| formula | space group | system | theory | remark | substitution energy [eV] |
|---|---|---|---|---|---|
| PbCdTe2 (lead cadmium telluride) | R-3m, No. 166 | Cl(Te), substitution level 1/14 | PBE+rVV10L | doubtful: it includes the strain energy of another functional's geometry | -1.12 |
| HfSc3N4 (hafnium scandium nitride) | Pm-3m, No. 221 | O(N) (next to 2 Hf and 4 Sc), substitution level 1/16 | r2SCAN | - | -2.01 |
| elemental silicon | R-3m, No. 166 | Ga(Si), biaxial ε∥ = -2.4% on (111), doping level 1/32 | PBEsol | doubtful | 0.57 |
| Ga4Te2SeS | P3m1, No. 156 | Zn(Ga) (site 1 of 4), substitution level 1/16 | PET-OMat-S+D3(BJ) (machine-learned potential) | - | 0.21 |
| ordered AlP0.5As0.5 | R3m, No. 160 | S(P), substitution level 1/7 | MS2 | doubtful: it includes the strain energy of another functional's geometry | 0.60 |
| ordered Cd0.5Zn0.5O | P3m1, No. 156 | N(O) (next to 4 Zn), substitution level 1/16 | PBEsol | - | 4.39 |
| Mg2AsI | P3m1, No. 156 | Li(Mg) (3-fold site), 1 in every 18, with -0.75% equibiaxial strain parallel to (0001) in the ordered crystal's frame | PET-MAD-S 1.6 (machine-learned potential) | - | 1.14 |
| BaCaTi2O6 | Pmm2 | Pb substituting for Ca, 1 in 4 | PBE | - | 4.01 |
| WCrSi4 (tungsten chromium silicide) | C2/m, No. 12 | Mn(Cr), substitution level 1/6 | LDA | doubtful: it includes the strain energy of another functional's geometry | 0.18 |
| tetratantalum hafnium pentacarbide | C2/m, No. 12 | P(C) (next to 6 Ta), substitution level 1/15 | PET-MAD-S 1.6 (machine-learned potential) | - | 1.32 |
| MgZnSnGeO6 | R3 | Al substituting for Zn, 1 in 4 | PBEsol | - | -1.89 |
| Al6As5Sb | P3m1, No. 156 | Sn(As) (site 2 of 5), substitution level 1/20 | PBE | doubtful | 1.97 |
| CdSiN2 | R3m, No. 160 | O(N) (4-fold site), substitution level 1/14 | PBE | - | -3.31 |
| TiTaCN | R3m, No. 160 | Se(C), substitution level 1/7 | SevenNet-0 (machine-learned potential) | - | 2.02 |
| ReMoO6 (rhenium molybdenum oxide) | P4mm, No. 99 | Ta(Mo), substitution level 1/4 | PBE | doubtful | -2.45 |
| RbMnSb (rubidium manganese antimonide) | P4/nmm, No. 129 | vanadium substituting for Mn, 1 in every 8, with -1.5% equibiaxial strain parallel to (001) in the ordered crystal's frame | PET-OMat-S (machine-learned potential) | - | -0.33 |